Computed values

When the (010) face of Mo2NiB2 (space group Immm) (6.7 Å thick) is calculated with DFT (PBEsol) (remark: doubtful: it includes the strain energy of another functional's geometry), the surface energy per unit area is 3.5 J m⁻².
We ran DFT (PBE) on the (110) face of ScAg2Al (space group Fm-3m) (9.2 Å thick) and found that its density of states within about 0.2 eV of the Fermi energy is 0.560 states/eV per atom.
We ran DFT (PBE) on InGa3Al2P6 (space group P3m1) and found that its shear modulus (VRH average) is 44.15 GPa, its VRH-averaged elastic modulus E is 110.6 GPa, its elastic stiffness c11 is 138.3 GPa and its elastic stiffness c12 is 47.87 GPa.
We ran mBJ on Bi substituting for Mg in MgO (space group Fm-3m) (1 in 16) (remark: doubtful) and found that its M_tot per cell is 1 Bohr magnetons.
We ran DFT (PBE) on a (010) surface slab of TiGe2 (≈11 Å thick, Ge → Al substitution at the outermost Ge sites) and found that its density of states within about 0.2 eV of the Fermi energy is 0.703 states/eV per atom.
We ran DFT (PBE) on the (110) face of SiO2 (space group I-4) (12.3 Å thick) and found that its electron affinity χ is 3.9 eV. When SiO2 (amorphous) is measured, the electron affinity is 0.9 eV (298 K).
When the (11-20) face of ferroelectric LiTaO3 (10.3 Å thick) is calculated with DFT (PBEsol), the average nearest-neighbor distance is 1.891 Å, the slab thickness between the outermost nuclei is 9.662 Å and the shortest interatomic distance is 1.787 Å.
When an atomically thin sheet of In3GaSe4 (space group P2_1/m) (2-layer) is calculated with DFT-LDA, the electron affinity χ is 4.7 eV.
We ran r2SCAN+rVV10 on the (110) face of CdO (space group Fm-3m) (9.9 Å thick) and found that its work function is 5.0 eV.
We ran DFT (PBEsol) on HfZrC2 (space group R-3m) (+1% in-plane biaxial strain, (0001)-oriented (pseudocubic {111})) and found that its density of states within about 0.4 eV of the Fermi energy is 0.161 states/eV per atom.
When the (100) face of TaWMo (space group Fmm2) (6.4 Å thick) is calculated with DFT (PBEsol), the density of states within about 0.2 eV of the Fermi energy is 1.340 states/eV per atom.
We ran PET-MAD-S 1.6+D3(BJ) (machine-learned potential) on an atomically thin sheet of HfSnSeS3 and found that its mixing enthalpy ΔH_mix with respect to HfSnS4 and HfSnSe4 in the same 2D structure is -8.132 meV atom⁻¹.
We ran DFT (PBEsol) on the (110) face of TiNbCN (space group P4/mmm) (8.7 Å thick) and found that its density of states within about 0.2 eV of the Fermi energy is 0.401 states/eV per atom.
When Si substituting for Al in FeAl (space group Pm-3m) (1 in 16) is calculated with PET-OMat-S (machine-learned potential), the substitution energy is -0.6 eV.
When an atomically thin sheet of GeSb2SeTe3 is calculated with WC (remark: doubtful), the IP is 4.9 eV.
When the (100) face of Mo3Ag2 (space group C2/m) (20.4 Å thick) is calculated with r2SCAN+SOC, the work function is 4.0 eV.
We ran DFT (PBE) on Ca3Cu2O4Cl2 (space group I4/mmm) and found that its density of states within about 0.4 eV of the Fermi energy is 0.143 states/eV per atom.
We ran DFT (PBEsol) on a neutral missing Al atom (site 1 of 3) in InAl3O6 (space group Cm) (supercell of 30 atoms) and found that its M_tot per cell is 3 Bohr magnetons and its highest spin moment of any atom is 0.535 Bohr magnetons.
When the (10-10) face of AgZn2 (space group P6_3/mmc) (4.4 Å thick) is calculated with r2SCAN meta-GGA, the computed bandgap is 0.0 eV.
We ran DFT-LDA on Sn3SiGe4 (space group P-43m) and found that its average volume per atom is 26 A^3/atom.
We ran DFT (PBEsol) on the (111) face of NbCd3 (space group Pm-3m) (4.9 Å thick) and found that its density of states within about 0.2 eV of the Fermi energy is 1.075 states/eV per atom.
We ran DFT (PBE) on Mg3Cd (space group Pm-3m) and found that its computed bandgap is 0.0 eV.
We ran PBE0+D3(BJ)-ATM on the (11-20) face of Zn2SeS (space group P3m1) (3.9 Å thick) and found that its IP is 7.2 eV.
When Au6AsPS6 (space group R3) is calculated with DFT (PBEsol), the polycrystalline P-wave velocity is 2.402 km/s, the shear sound speed (polycrystalline) is 1.109 km/s and the Debye temperature from elastic constants is 135.9 K.
We ran DFT (PBE) on neutral interstitial Sb in NiSb2 (space group Pnnm) (nickel-rich, 24 atoms/cell) and found that its E_form is 2.6 eV.
We ran DFT (PBE) on the (100) face of Zr4CAs4 (space group I4/mmm) (9.3 Å thick) and found that its computed direct band gap is 0.262 eV.
We ran DFT (PBEsol) on the (0001) surface of Pt3In2 (space group P63/mmc) (6.9 Å film) and found that its work function is 4.8 eV.
When a neutral Zr vacancy in HfZrO4 (space group P-4m2) (24-atom cell) is calculated with DFT (PBE), the M_tot per cell is 4 Bohr magnetons and the highest spin moment of any atom is 0.574 Bohr magnetons.
When InGaSe2 (space group P6_3mc) is calculated with PET-MAD-S 1.6+D3(BJ) (machine-learned potential), the lowest Γ-point phonon frequency excluding acoustic modes (imaginary reported as negative) is 18.13 cm-1.
We ran HSE06@PBE on the (11-20) face of β-KBiS2 (12.3 Å thick) and found that its electron affinity χ is 2.4 eV.
When Sb on the Pt site in SnPtS4 (space group P-3m1) (1/4 substitution) is calculated with r2SCAN+rVV10 (remark: doubtful: the moment doesn't fit the electron count, so bands are partly filled on this k-mesh), the M_tot per cell is 0.844 Bohr magnetons and the highest spin moment of any atom is 0.074 Bohr magnetons.
We ran BLYP+D3 on the (001) face of CsSbO2 (space group C2/c) (7.1 Å thick) and found that its surface energy per unit area is 0.4 J m⁻².